DFT results

Q: What does B3LYP-D4/C-PCM give for the first transition state in the aqueous cleavage of the Si-H bond of Si(SiH3)3-H (a cluster model of silicon) by F⁻ (no further explicit waters, etchant at 1 mol/L, associative path; at this point: Si-F forms) (remark: the vibrations don't confirm a saddle)?
A: The silicon–hydrogen separation along the bond to the leaving group is 1.488 Å, the silicon–fluorine separation along the forming bond is 2.489 Å and the angle between the incoming and leaving groups at the reaction center is 82 °.